Computed values

formula	space group	case	method	average volume per atom [Å³/atom]
tetragonal Al$_4$AuCuY$_6$	I4/mmm	-	r2SCAN	23.1
monoclinic MoCrSrO$_6$	Cm	-	MACE-MPA-0 (machine-learned potential)	17.6
monoclinic C$_7$H$_8$P$_4$Te	P2$_1$	-	rVV10	13.5
tetragonal manganese aluminum (MnAl)	P4/mmm	uniaxial strain ∥ [001]: -2.25%	r2SCAN	13.3